Computed values

Electron carriers in trigonal Ba3Y2WO9 in P-3m1, No. 164 was studied in HSE06 with spin–orbit coupling, where its thermoelectric power at 300 K and a carrier density of 1e+18 cm⁻³ equals -556 μV K⁻¹, its thermoelectric power at 300 K and a carrier density of 1e+19 cm⁻³ equals -365 μV K⁻¹, its thermoelectric power at 300 K and a carrier density of 1e+20 cm⁻³ equals -221 μV K⁻¹ and its thermoelectric power at 300 K and a carrier density of 1e+21 cm⁻³ equals -108 μV K⁻¹.
Within r2SCAN with spin–orbit coupling, holes in orthorhombic TaNiB2 in Pnma, No. 62 (remark: The undoped crystal's own electrons and holes change the coefficient by 10 μV/K or more up to 10²¹ per cm³ at 300 K, up to 10²¹ at 600 K and up to 10²¹ at 900 K, and the second set's often at heavier doping and lower temperature too. Those values hang on the overlap, and on giving electrons and holes the same relaxation time. r2SCAN can close a real gap. HSE06 gives these bands no gap) is found to have a thermoelectric power at 300 K and a carrier density of 1e+18 cm⁻³ of 1 μV K⁻¹, a thermoelectric power at 300 K and a carrier density of 1e+19 cm⁻³ of 1 μV K⁻¹, a thermoelectric power at 300 K and a carrier density of 1e+20 cm⁻³ of 2 μV K⁻¹ and a thermoelectric power at 300 K and a carrier density of 1e+21 cm⁻³ of 2 μV K⁻¹.
Holes in 3R-CuScO2 was studied in HSE06 with spin–orbit coupling, where its thermoelectric power at 300 K and a carrier density of 1e+18 cm⁻³ equals 794 μV K⁻¹, its thermoelectric power at 300 K and a carrier density of 1e+19 cm⁻³ equals 596 μV K⁻¹, its thermoelectric power at 300 K and a carrier density of 1e+20 cm⁻³ equals 397 μV K⁻¹ and its thermoelectric power at 300 K and a carrier density of 1e+21 cm⁻³ equals 200 μV K⁻¹.
Within r2SCAN with spin–orbit coupling, electron carriers in rhombohedral Rb3(B12H12)Br in R-3m, No. 166 is found to have a thermoelectric power at 300 K and a carrier density of 1e+18 cm⁻³ of -385 μV K⁻¹, a thermoelectric power at 300 K and a carrier density of 1e+19 cm⁻³ of -196 μV K⁻¹ and a thermoelectric power at 300 K and a carrier density of 1e+20 cm⁻³ of -60 μV K⁻¹.
Holes in cubic WO3 in Im-3, No. 204 was studied in r2SCAN with spin–orbit coupling (remark: The undoped crystal's own electrons and holes change the coefficient by 10 μV/K or more up to 10¹⁹ per cm³ at 900 K, and the second set's often at heavier doping and lower temperature too. Those values, of which some even have their sign reversed, hang on the gap, and on giving electrons and holes the same relaxation time. r2SCAN usually makes a gap too narrow. HSE06 gives these bands a gap of 1.89 eV), where its thermoelectric power at 300 K and a carrier density of 1e+18 cm⁻³ equals 823 μV K⁻¹, its thermoelectric power at 300 K and a carrier density of 1e+19 cm⁻³ equals 625 μV K⁻¹, its thermoelectric power at 300 K and a carrier density of 1e+20 cm⁻³ equals 426 μV K⁻¹ and its thermoelectric power at 300 K and a carrier density of 1e+21 cm⁻³ equals 228 μV K⁻¹.
Within r2SCAN with spin–orbit coupling, electrons in HgCd3Se4 in P-43m (remark: The undoped crystal's own electrons and holes change the coefficient by 10 μV/K or more up to 10¹⁸ per cm³ at 900 K, and the second set's often at heavier doping and lower temperature too. Those values hang on the gap, and on giving electrons and holes the same relaxation time. r2SCAN usually makes a gap too narrow. HSE06 gives these bands a gap of 0.94 eV) is found to have a thermoelectric power at 300 K and a carrier density of 1e+18 cm⁻³ of -156 μV K⁻¹ and a thermoelectric power at 300 K and a carrier density of 1e+19 cm⁻³ of -51 μV K⁻¹.
Within r2SCAN with spin–orbit coupling, holes in Nb2PdS5 in C2/m (remark: The undoped crystal's own electrons and holes change the coefficient by 10 μV/K or more up to 10²¹ per cm³ at 300 K, up to 10²¹ at 600 K and up to 10²¹ at 900 K, and the second set's often at heavier doping and lower temperature too. Those values, of which some even have their sign reversed, hang on the overlap, and on giving electrons and holes the same relaxation time. r2SCAN can close a real gap. HSE06 gives these bands no gap) is found to have a thermoelectric power at 300 K and a carrier density of 1e+18 cm⁻³ of 9 μV K⁻¹, a thermoelectric power at 300 K and a carrier density of 1e+19 cm⁻³ of 9 μV K⁻¹, a thermoelectric power at 300 K and a carrier density of 1e+20 cm⁻³ of 12 μV K⁻¹ and a thermoelectric power at 300 K and a carrier density of 1e+21 cm⁻³ of 20 μV K⁻¹.
Holes in tetragonal NaZnP in P4/nmm, No. 129 was studied in HSE06 with spin–orbit coupling, where its thermoelectric power at 300 K and a carrier density of 1e+18 cm⁻³ equals 576 μV K⁻¹, its thermoelectric power at 300 K and a carrier density of 1e+19 cm⁻³ equals 379 μV K⁻¹, its thermoelectric power at 300 K and a carrier density of 1e+20 cm⁻³ equals 194 μV K⁻¹ and its thermoelectric power at 300 K and a carrier density of 1e+21 cm⁻³ equals 65 μV K⁻¹.
Holes in orthorhombic LaY2TaO7 in Cmcm, No. 63 was studied in HSE06 with spin–orbit coupling, where its thermoelectric power at 300 K and a carrier density of 1e+18 cm⁻³ equals 578 μV K⁻¹, its thermoelectric power at 300 K and a carrier density of 1e+19 cm⁻³ equals 381 μV K⁻¹, its thermoelectric power at 300 K and a carrier density of 1e+20 cm⁻³ equals 191 μV K⁻¹ and its thermoelectric power at 300 K and a carrier density of 1e+21 cm⁻³ equals 62 μV K⁻¹.
Electron carriers in α-Sr2V2O7 in P-1, No. 2 was studied in r2SCAN with spin–orbit coupling (remark: The electrons are so heavy that they may hop rather than move in bands, which the calculation assumes), where its thermoelectric power at 300 K and a carrier density of 1e+18 cm⁻³ equals -718 μV K⁻¹, its thermoelectric power at 300 K and a carrier density of 1e+19 cm⁻³ equals -520 μV K⁻¹, its thermoelectric power at 300 K and a carrier density of 1e+20 cm⁻³ equals -321 μV K⁻¹ and its thermoelectric power at 300 K and a carrier density of 1e+21 cm⁻³ equals -123 μV K⁻¹.
Within HSE06 with spin–orbit coupling, holes in orthorhombic BaPb in Cmcm, No. 63 is found to have a thermoelectric power at 300 K and a carrier density of 1e+18 cm⁻³ of -6 μV K⁻¹, a thermoelectric power at 300 K and a carrier density of 1e+19 cm⁻³ of -6 μV K⁻¹, a thermoelectric power at 300 K and a carrier density of 1e+20 cm⁻³ of -5 μV K⁻¹ and a thermoelectric power at 300 K and a carrier density of 1e+21 cm⁻³ of 1 μV K⁻¹.
Holes in Cu3VO4 in I-42m was studied in HSE06 with spin–orbit coupling, where its thermoelectric power at 300 K and a carrier density of 1e+18 cm⁻³ equals 697 μV K⁻¹, its thermoelectric power at 300 K and a carrier density of 1e+19 cm⁻³ equals 499 μV K⁻¹, its thermoelectric power at 300 K and a carrier density of 1e+20 cm⁻³ equals 305 μV K⁻¹ and its thermoelectric power at 300 K and a carrier density of 1e+21 cm⁻³ equals 135 μV K⁻¹.
Within r2SCAN with spin–orbit coupling, holes in monoclinic MgCdTe2 in Cm, No. 8 is found to have a thermoelectric power at 300 K and a carrier density of 1e+18 cm⁻³ of 508 μV K⁻¹, a thermoelectric power at 300 K and a carrier density of 1e+19 cm⁻³ of 313 μV K⁻¹, a thermoelectric power at 300 K and a carrier density of 1e+20 cm⁻³ of 139 μV K⁻¹ and a thermoelectric power at 300 K and a carrier density of 1e+21 cm⁻³ of 39 μV K⁻¹.
Electron carriers in monoclinic Ag2ZnSiO4 in Pc, No. 7 was studied in r2SCAN with spin–orbit coupling (remark: The undoped crystal's own electrons and holes change the coefficient by 10 μV/K or more up to 10¹⁸ per cm³ at 900 K, and the second set's often at heavier doping and lower temperature too. Those values hang on the gap, and on giving electrons and holes the same relaxation time. r2SCAN usually makes a gap too narrow. HSE06 gives these bands a gap of 2.18 eV), where its thermoelectric power at 300 K and a carrier density of 1e+18 cm⁻³ equals -359 μV K⁻¹, its thermoelectric power at 300 K and a carrier density of 1e+19 cm⁻³ equals -173 μV K⁻¹ and its thermoelectric power at 300 K and a carrier density of 1e+20 cm⁻³ equals -50 μV K⁻¹.
Within HSE06 with spin–orbit coupling, electrons in CuInZrS3 in Cmcm is found to have a thermoelectric power at 300 K and a carrier density of 1e+18 cm⁻³ of -583 μV K⁻¹, a thermoelectric power at 300 K and a carrier density of 1e+19 cm⁻³ of -388 μV K⁻¹, a thermoelectric power at 300 K and a carrier density of 1e+20 cm⁻³ of -211 μV K⁻¹ and a thermoelectric power at 300 K and a carrier density of 1e+21 cm⁻³ of -55 μV K⁻¹.
Holes in tetragonal LaCuOTe in P4/nmm, No. 129 was studied in r2SCAN with spin–orbit coupling, where its thermoelectric power at 300 K and a carrier density of 1e+18 cm⁻³ equals 434 μV K⁻¹, its thermoelectric power at 300 K and a carrier density of 1e+19 cm⁻³ equals 244 μV K⁻¹, its thermoelectric power at 300 K and a carrier density of 1e+20 cm⁻³ equals 102 μV K⁻¹ and its thermoelectric power at 300 K and a carrier density of 1e+21 cm⁻³ equals 39 μV K⁻¹.